Computed values

* ordered Na0.75Li0.25Cl (Pm-3m): PBEsol bulk modulus B0 27 GPa
* LiScS2 (R-3m), +0.75% uniaxial strain along [1-100]: PBEsol bulk modulus B0 59 GPa
* Ca3GeP (Pm-3m): PBEsol bulk modulus B0 38 GPa
* sodium lanthanum sulfide (R-3m): PBEsol bulk modulus B0 42 GPa
* NaInSe2 (R-3m): PBEsol bulk modulus B0 42 GPa
* ScAl2N3 (P-3m1): PBEsol bulk modulus B0 240 GPa
* Ti3NbH8 (Pm-3m): PBEsol bulk modulus B0 160 GPa
* AlB2-type zirconium diboride: PBEsol bulk modulus B0 250 GPa; vs measured: bulk modulus = 218 GPa